Formula & Symmetry & Method & Result \\
\hline
Y$_{2}$Zr$_{3}$Si$_{4}$ & P2$_{1}$/c & r²SCAN & Y 4d orbital occupancy per atom 2.2; occupied Y 4d band center relative to the Fermi level -2.06 eV; Zr 4d orbital occupancy per atom 3.1; occupied Zr 4d band center relative to the Fermi level -1.76 eV; Si 3p orbital occupancy per atom 3.0; occupied Si 3p band center relative to the Fermi level -2.61 eV \\
Ni$_{3}$GaSn$_{5}$ & C2/m & r²SCAN & Sn 5s orbital occupancy per atom 1.6; occupied Sn 5s band center relative to the Fermi level -7.38 eV; Sn 5p orbital occupancy per atom 2.5; occupied Sn 5p band center relative to the Fermi level -3.32 eV \\